Simulation summary

Compound	Symmetry	System	Method	Remark	Result
trigonal BaSr2TiAl2O9	No. 164	-	PBEsol	doubtful: the average over energy may be far from the value at the Fermi level itself, and can even change the other way	D(E) averaged from about 0.4 eV below to about 0.4 eV above EF 0.626 states/eV per atom
tetragonal RhCo2	No. 129	(100) face, 10.3 Å thick layer	SevenNet-l3i5 (machine-learned potential)	-	specific surface energy 2.2 J m⁻²
L12 AuCu3	-	palladium replacing gold (Pd(Au)), 1 of 8 replaced	LDA	doubtful: it includes the strain energy of another functional's geometry	ΔE_sub -0.4 eV
orthorhombic La3Ir3Ga2	No. 63	-	r2SCAN+D3(BJ)	-	E_f -0.8 eV per atom
cubic Ti3AuH3	No. 223	gallium replacing gold (Ga(Au)), 1 of 4 replaced	HSE06	-	D(E) averaged from about 0.4 eV below to about 0.4 eV above EF 0.314 states/eV per atom
tetragonal MnAl (manganese aluminum)	No. 123	mercury replacing aluminum (Hg(Al)), 1 of 16 replaced	PBEsol	-	D(E) averaged from about 0.4 eV below to about 0.4 eV above EF 0.600 states/eV per atom; spin polarisation near the Fermi level -38.76 %; total spin moment per cell 36.82 μB; highest spin magnetic moment among all atomic sites 2.362 μB
MnPt3Cu	Cmcm	(010) surface, 9.2 Å film	r2SCAN+rVV10	not the ground state	WF 5.6 eV
tetragonal Y3Ru2Au	No. 123	(110) face, 12.0 Å thick layer	HSE06	doubtful	D(E) averaged from about 0.2 eV below to about 0.2 eV above EF 0.515 states/eV per atom
β-GaS	P63/mmc	Al substituting for Ga, 1 in 16	rMS-RPBEl	doubtful: it includes the strain energy of another functional's geometry	ΔE_sub -0.6 eV
monoclinic AlBN2	No. 7	(010) face, 5.6 Å thick layer	PBEsol	-	specific surface energy 2.4 J m⁻²
rhombohedral V2WMo2	No. 166	(10-11) face, 7.2 Å thick layer	r2SCAN	-	mean NN distance 2.523 angstrom; slab thickness between the outermost nuclei 6.141 angstrom; minimum distance between any two atoms 2.491 angstrom
monoclinic ordered Sn0.5Ge0.5Se2	No. 15	ultrathin sheet, 2-layer slab	rVV10	-	electron affinity χ 5.8 eV
rhombohedral SrCa2Ga9	No. 166	-	PET-OMat-S (machine-learned potential)	-	E_f -0.4 eV per atom
tetragonal Hf3Ge2	No. 127	iridium replacing germanium (Ir(Ge)), 1 of 12 replaced	rev-vdW-DF2	doubtful: it includes the strain energy of another functional's geometry	ΔE_sub 0.1 eV
MgZnSe2	Pmc21	-	HSE06	-	volume 25 Å^3/atom
tetragonal Sc5MnCu4	No. 123	(110) face, 6.7 Å thick layer	PBEsol	-	WF 3.6 eV
monoclinic Nb2Ni	No. 12	-	MACE-MPA-0 (machine-learned potential)	-	volume 16 Å^3/atom
monoclinic Ti2IrGe2	No. 12	(001) face, 8.4 Å thick layer	TM	doubtful: it includes the strain energy of another functional's geometry	specific surface energy 1.7 J m⁻²
monoclinic Mg4Al7Ge	No. 5	intermediate pair configuration	HSE06	doubtful: it includes the strain energy of another functional's geometry	defect–defect interaction energy (negative if attractive) 0.058 eV
CuGaTe2 (copper gallium telluride)	-	(110)-cut slab, about 8 Å thick, with sulfur in place of the outermost tellurium	HSE06	-	computed energy band gap 1.8 eV
CdZnSn2Sb4	Ama2	-	SOGGA	-	D(E) averaged from about 0.4 eV below to about 0.4 eV above EF 0.183 states/eV per atom
monoclinic HfSn2S2Se4	No. 12	-	HISS+SOC	-	computed energy band gap 1.1 eV
CoMnS3	P21/m	-	r2SCAN	doubtful	E_f -0.7 eV per atom
tetragonal MgHf2Ir3	No. 123	(101) face, 6.0 Å thick layer	PET-OMAD-S (machine-learned potential)	-	specific surface energy 2.4 J m⁻²